DFT results

Compound	System	Method	Remark	Result
the reaction MoO2I2* → MoO2I* + I* on Mo(321) precovered with 10.8 H per nm²	1.11 nm² cell	RPBE//rev-vdW-DF2	the layer rearranges into a higher form than its reference, and a lower one may exist; it may split as it lands	activation energy (E_a) relative to the adsorbed reactant state 0.03 eV
surface reaction NH2NH_ads → NH2N_ads + H_ads on single-crystal Ir(100)	-	RPBE//rev-vdW-DF2	-	activation energy (E_a) relative to the adsorbed reactant state 0.99 eV
the reaction Al(N(CH3)2)2(iPr-amd)* → Al(N(CH3)2)(iPr-amd)* + N(CH3)2* on Al/Cu-terminated η2-CuAl(001) (axes b < c < a)	iPr-amd: N,N'-diisopropylacetamidinate	rev-vdW-DF2	this method missed its lab check	activation energy (E_a) relative to the adsorbed reactant state 0.43 eV; transition-state energy referenced to the vapour-phase reactant -2.15 eV
reaction Rh(cyclo[CH2CH2CHCHCH2CHCHCH])(EtCp)* → Rh(EtCp)* + cyclo[CH2CH2CHCHCH2CHCHCH]* on Rh(100)	-	r2SCAN+rVV10//rev-vdW-DF2	the same calculation in rev-vdW-DF2 missed its lab check; a bond is so stretched that an adsorbate may be little more than its pieces; close to its periodic image, so may depend on the cell's size; the barrier may be far too high, as the path may not begin at the reactant's lowest pose; the path may not begin at the reactant's pose; DFT didn't follow the whole path; the saddle is mainly another motion than the bond's breaking	activation energy (E_a) relative to the adsorbed reactant state 0.50 eV
reaction Al(CH3CH(CH2)CH3)2(hfac)* → Al(CH3CH(CH2)CH3)2* + hfac* on Al/Cu-terminated θ-CuAl2(101)	hfac: hexafluoroacetylacetonate	rev-vdW-DF2	this method missed its lab check; the surface itself rearranges; DFT didn't follow the whole path	activation energy (E_a) relative to the adsorbed reactant state 1.08 eV; transition-state energy referenced to the vapour-phase reactant -0.80 eV
the reaction TaH3(NH3)Cp2* → TaH3Cp2* + NH3* on N-terminated ε-TaN(10-11)	-	optB88-vdW//rev-vdW-DF2	the same calculation in rev-vdW-DF2 missed its lab check; an adsorbate's ring lies on the surface, and has nearly left its metal	activation energy (E_a) relative to the adsorbed reactant state 0.62 eV
splitting of WO(C6H6)* into co-products WO* and C6H6* on the (110) face of tungsten	-	optB88-vdW//rev-vdW-DF2	the same calculation in rev-vdW-DF2 missed its lab check; an adsorbate's ring lies on the surface, and has nearly left its metal	activation energy (E_a) relative to the adsorbed reactant state 0.79 eV
dissociation of adsorbed CH3CH2OH into adsorbed CH3CH2O and H on C2H5-precovered Ru(0001) (4.9 C2H5 per nm²)	1.02 nm² cell	optB88-vdW//rev-vdW-DF2	the same calculation in rev-vdW-DF2 missed its lab check on clean surfaces' barriers; the layer has a lower arrangement that the search missed; the layer rearranges into a lower form than its reference; the search may have missed a lower arrangement of the layer	activation energy (E_a) relative to the adsorbed reactant state 0.51 eV; activation energy of the reverse reaction from the separately adsorbed products 1.05 eV; transition-state energy relative to that on the clean surface, both referenced to the gas phase -0.08 eV